First-principles data

When an O vacancy with added Cl near the interface of amorphous SiO2 on amorphous InGaZnO4 (model 2) (0.5 Å into the amorphous InGaZnO4 from interface 1) is calculated with HISS (remark: one site in one model; includes a wider rearrangement of the stack; a lower structure may be missing; not checked against measurements), the DFT reaction energy of passivation against Cl2 molecules, E_F at mid-gap in amorphous InGaZnO4 (negative values exothermic) is -1.18 eV and the energy of reaction for passivation from HCl with 1/2 H2 given off, Fermi energy at midgap of amorphous InGaZnO4 (negative = exothermic) is -0.16 eV.